DFT results

[r²SCAN molecular dynamics] initially bare Cu(111), after adding 9.1 Cl per nm², one impact of a neutral 25 eV Ar atom, incident along the normal, aimed at a point 0.1 Å from the middle of the widest gap between the top atoms, on a line that passes 0.09 Å from Cu 0.5 Å below the top and 1.39 Å from Cu 2.5 Å below the top, slab at 0 K, at the moment of the greatest force on the projectile (remark: one trajectory, not a mean): force acting on the projectile = 69.5 eV/Å, separation between the projectile and its nearest Cu neighbour = 1.38 Å, depth z of the projectile (z = 0 at the topmost host atom, z > 0 below) = -0.75 Å, kinetic energy (KE) of the impinging particle = 1.88 eV
[r²SCAN molecular dynamics] bare (110) face of W, one impact of a neutral 25 eV F atom, perpendicular incidence, nominal impact point 0.1 Å from the topmost W, incidence axis 0.10 Å from W in the top layer and 1.48 Å from W 2.1 Å below that layer, Ts = 0 K, evaluated at the projectile's force maximum (remark: the pseudopotentials make the closest collision's repulsion too high; one trajectory, not a mean): force acting on the projectile = 144.0 eV/Å, separation between the projectile and its nearest W neighbour = 1.18 Å, depth z of the projectile (z = 0 at the topmost host atom, z > 0 below) = -1.17 Å, kinetic energy (KE) of the impinging particle = 0.16 eV
[r²SCAN molecular dynamics] monolayer of MoS2, one impact of a neutral 35 eV Ar atom, incident along the normal, aimed at a point 0.1 Å from the middle of the widest gap between the top atoms, on a line that passes 1.73 Å from S at the top and 1.87 Å from S at the top, slab at 0 K, at the moment of the greatest force on the projectile (remark: one trajectory, not a mean): force acting on the projectile = 14.7 eV/Å, separation between the projectile and its nearest S neighbour = 1.96 Å, depth z of the projectile (z = 0 at the topmost host atom, z > 0 below) = -0.68 Å, kinetic energy (KE) of the impinging particle = 21.90 eV
[r²SCAN molecular dynamics] bare m-HfO2(-111) surface, one impact of a neutral 35 eV Ar atom, incident along the normal, aimed at a point 0.1 Å from the middle of the widest gap between the top atoms, on a line that passes 0.30 Å from O 2.0 Å below the top and 1.78 Å from Hf 1.5 Å below the top, slab at 0 K, at the moment of the greatest force on the projectile (remark: one trajectory, not a mean): force acting on the projectile = 30.7 eV/Å, separation between the projectile and its nearest O neighbour = 1.56 Å, depth z of the projectile (z = 0 at the topmost host atom, z > 0 below) = 0.78 Å, kinetic energy (KE) of the impinging particle = 11.90 eV
[r²SCAN molecular dynamics] bare Pt(111), one impact of a neutral 6.8 eV Xe atom, incident at 45° from the normal, on a line that passes 1.08 Å from Pt at the top and 1.87 Å from Pt at the top, slab at 0 K, at the moment of the greatest force on the projectile (remark: one trajectory, not a mean): force acting on the projectile = 9.3 eV/Å, separation between the projectile and its nearest Pt neighbour = 2.23 Å, depth z of the projectile (z = 0 at the topmost host atom, z > 0 below) = -1.79 Å, kinetic energy (KE) of the impinging particle = 3.04 eV
[r²SCAN molecular dynamics] Si(100)-(2×1):Cl with one Cl per dimer Si atom, one impact of a neutral 25 eV Ar atom, incident along the normal, aimed at a point 0.1 Å from the middle of the widest gap between the top atoms, on a line that passes 1.90 Å from Si 1.2 Å below the top and 0.15 Å from Si 2.5 Å below the top, slab at 0 K, at the moment of the greatest force on the projectile (remark: one trajectory, not a mean): force acting on the projectile = 25.8 eV/Å, separation between the projectile and its nearest Si neighbour = 1.61 Å, kinetic energy (KE) of the impinging particle = 6.61 eV
[r²SCAN molecular dynamics] GaN(0001), with three Cl for every four top Ga atoms, one impact of a neutral 25 eV Ne atom, incident along the normal, on a line that passes 1.42 Å from Cl 1.8 Å above the top and 0.16 Å from Ga 0.1 Å below the top, slab at 0 K, at the moment of the greatest force on the projectile (remark: one trajectory, not a mean): force acting on the projectile = 21.1 eV/Å, separation between the projectile and its nearest N neighbour = 1.58 Å, depth z of the projectile (z = 0 at the topmost host atom, z > 0 below) = -0.72 Å, kinetic energy (KE) of the impinging particle = 8.69 eV
[r²SCAN molecular dynamics] bare Si0.5Ge0.5(100), with buckled dimers (p(2×2)), one impact of a neutral 25 eV Ar atom, incident along the normal, aimed at a point 0.1 Å from the highest Si atom, on a line that passes 0.10 Å from Si 0.9 Å below the top and 1.97 Å from Ge 3.1 Å below the top, slab at 0 K, at the moment of the greatest force on the projectile (remark: one trajectory, not a mean): force acting on the projectile = 42.2 eV/Å, separation between the projectile and its nearest Si neighbour = 1.51 Å, depth z of the projectile (z = 0 at the topmost host atom, z > 0 below) = -0.35 Å, kinetic energy (KE) of the impinging particle = 6.28 eV
[r²SCAN molecular dynamics] graphite(0001), one impact of a neutral 14 eV Ar atom, incident at 45° from the normal, on a line that passes 1.90 Å from C at the top and 0.92 Å from C at the top, slab at 0 K, at the moment of the greatest force on the projectile (remark: one trajectory, not a mean): force acting on the projectile = 11.9 eV/Å, separation between the projectile and its nearest C neighbour = 2.01 Å, depth z of the projectile (z = 0 at the topmost host atom, z > 0 below) = -1.72 Å, kinetic energy (KE) of the impinging particle = 7.60 eV
[r²SCAN molecular dynamics] rearranged form of amorphous SiO2 with F, one impact of a neutral 15 eV Ar atom, incident along the normal, aimed at a point 0.1 Å from the highest Si atom, on a line that passes 0.89 Å from F 0.8 Å above the top and 0.10 Å from Si 0.4 Å below the top, slab at 0 K, at the moment of the greatest force on the projectile (remark: one trajectory, not a mean; a learned potential made the glass): force acting on the projectile = 15.1 eV/Å, separation between the projectile and its nearest F neighbour = 1.80 Å, depth z of the projectile (z = 0 at the topmost host atom, z > 0 below) = -2.06 Å